CaPbSn2O6 (space group Amm2)
functional: DFT-HSE06
computed widest gap in the density of states around E_F: 3.208 eV
computed energy gap between occupied and unoccupied states: 3.208 eV